formula, space group, system, theory, remark, 1D anharmonic fundamental frequency along this mode [cm-1], ν_anh(0→2) [cm-1], anharmonically corrected fundamental band position after H-to-D exchange [cm-1], frequency ratio r = ω_H/ωD including anharmonicity, relative anharmonic shift from the harmonic wavenumber [%]
α-SnO, P4/nmm, "interstitial H next to interstitial H, charge +2, C1 symmetry, local vibrational mode: the highest of 6, mainly a stretch of O-H", r2SCAN meta-GGA, the structure may be metastable in r2SCAN; the neighbours' giving way would lower it by roughly 2%, 3124, 5956, 2329, 1.341, -7.7